Calculated properties

Ba2ZrTiO6 in Fm-3m; SevenNet-l3i5+D3(BJ) (machine-learned potential); volume: 13.9 Å³/atom
trigonal Mg3Sb2 in P-3m1, (0001) biaxial strain, ε∥ = -2.25%, ε⊥ = 0; PBEsol (remark: without LO-TO splitting); highest zone-center phonon: 259 cm-1
ZrTiN2 in P-3m1, on the lattice of ZrMoN2; PBEsol; mean distance to the nearest neighbour: 2.182 Å; mean distance from the Ti site to its 6 nearest neighbours: 2.128 Å
ZnGa2Se4, sheet; PBE; electron affinity: 4.51 eV
SnCuO2, 2D slab, uniaxial strain of +2.4% in the sheet plane, transverse to the shortest primitive vector, no Poisson relaxation; PBE; work function: 5.25 eV
hexagonal MgCu2TiO4 in P-6m2; WC (remark: doubtful); density of states within about 0.2 eV of the Fermi level: 0.497 states/eV per atom; largest spin moment on one atom: 0.006 μB
orthorhombic Fe4CoPt2Ni in Amm2, sheared by +3.6% between the [001] and [010] axes; PBEsol; mean distance to the nearest neighbour: 2.486 Å; shortest distance from Co to its first shell of neighbours: 2.416 Å; longest distance from Co to its first shell of neighbours: 2.733 Å
triclinic Hf3SnO8 in P-1; MACE-MPA-0 (machine-learned potential); energy relative to the C222 order: -3.301 meV/atom